DFT results

Q: What does r2SCAN give for the (112̄0) surface of hexagonal Co₃ZnB₂ (#191) (spin-unpolarized)?
A: The E_surf is 2.10 J m⁻².

Q: What does r2SCAN give for the (11̄0) surface of triclinic Mg₁₁BeSnSi₁₁As₂₄ (#1) (remark: may be polar)?
A: The E_surf is 0.87 J m⁻².

Task: estimate the r2SCAN result for the (001) surface of tetragonal FeCoB (#127).
Answer: E_surf 2.93 J m⁻²

Task: estimate the r2SCAN result for the (111) surface of monoclinic Cu₁₆Cd₇PtSi₈Te₈S₂₄ (#8).
Answer: E_surf 0.39 J m⁻²

Task: estimate the r2SCAN result for the (001) surface of orthorhombic ScNi₄Si (#66) (spin-unpolarized).
Answer: E_surf 2.15 J m⁻²

Q: What does r2SCAN give for the (111) surface of cubic Mo₆Ni₁₆Si₇ (#225) (spin-unpolarized)?
A: The E_surf is 2.30 J m⁻².

Task: estimate the r2SCAN result for the (0001) surface of rhombohedral Re₂Pd₃ (#166).
Answer: E_surf 1.40 J m⁻²

Task: estimate the r2SCAN result for the (112̄2) surface of hexagonal Sr₆RhCu₅As₆ (#189).
Answer: E_surf 0.85 J m⁻²

Task: estimate the r2SCAN result for the (01-12) surface of TaMo5Te8 (P31).
Answer: E_surf 0.38 J m⁻²

Q: What does r2SCAN give for the (0001) surface of Hf2Zr5N8 (R-3m)?
A: The E_surf is 0.44 J m⁻².

Task: estimate the r2SCAN+rVV10 result for the (114) surface of tetragonal MgSnBi₂ (#122).
Answer: E_surf 0.54 J m⁻²

Task: estimate the r2SCAN+rVV10 result for the (111̄) surface of triclinic Se₅S (#1).
Answer: E_surf 0.21 J m⁻²

Q: What does r2SCAN+rVV10 give for the (011̄) surface of triclinic Sr₁₆Ge₃As₂Te₇ (#1)?
A: The E_surf is 0.68 J m⁻².

Task: estimate the r2SCAN result for the (011) surface of Ca2MgTeO6 (P-1).
Answer: E_surf 1.05 J m⁻²

Q: What does r2SCAN give for the (111) surface of orthorhombic TaNb (#65)?
A: The E_surf is 2.54 J m⁻².

Q: What does r2SCAN give for the (101) surface of scheelite-type CaZnF₄ (remark: perhaps lowered by a distortion)?
A: The E_surf is 0.67 J m⁻².

Q: What does r2SCAN give for the (110) surface of tetragonal MoSi (#129)?
A: The E_surf is 2.21 J m⁻².

Task: estimate the LDA result for the (101) surface of tetragonal V₂Re (#139).
Answer: E_surf 3.80 J m⁻²

Task: estimate the r2SCAN result for the (100) surface of monoclinic ReCo₃Ge₅Te₃ (#7) (spin-unpolarized) (remark: may be polar).
Answer: E_surf 0.87 J m⁻²

Task: estimate the r2SCAN result for the (001) surface of orthorhombic MnFe₂Sn₃ (#65).
Answer: E_surf 1.01 J m⁻²

Q: What does r2SCAN+rVV10 give for the (001) surface of orthorhombic Sr₂Ca₂GeTe₂ (#43)?
A: The E_surf is 0.69 J m⁻².

Q: What does r2SCAN+rVV10 give for the (001) surface of tetragonal Ta₃Se₂ (#139)?
A: The E_surf is 0.25 J m⁻².

Q: What does r2SCAN+rVV10 give for the (010) surface of orthorhombic HfTe₅ (#63)?
A: The E_surf is 0.14 J m⁻².

Task: estimate the r2SCAN result for the (110) surface of monoclinic Lu₂GeO₅ (#15).
Answer: E_surf 1.11 J m⁻²

Task: estimate the PBEsol result for the (221) surface of L12 Pt₃Sn.
Answer: E_surf 1.66 J m⁻²

Q: What does r2SCAN+rVV10 give for the (023) surface of orthorhombic Ta₃N₅ (#63)?
A: The E_surf is 1.51 J m⁻².

Task: estimate the r2SCAN+rVV10 result for the (130) surface of orthorhombic Ba₂InN (#63).
Answer: E_surf 0.47 J m⁻²

Q: What does r2SCAN give for the (001) surface of Ba3GaN3 (Cmcm)?
A: The E_surf is 0.45 J m⁻².

Q: What does r2SCAN give for the (110) surface of pyrochlore Y₂Zr₂O₇?
A: The E_surf is 1.34 J m⁻².

Q: What does r2SCAN give for the (111) surface of tetragonal BeGeN₂ (#122) (remark: may be polar)?
A: The E_surf is 2.88 J m⁻².

Q: What does r2SCAN give for the (001) surface of tetragonal Li₈Ca (#139)?
A: The E_surf is 0.44 J m⁻².

Q: What does r2SCAN give for the (331) surface of cubic MnPd₇ (#225)?
A: The E_surf is 1.75 J m⁻².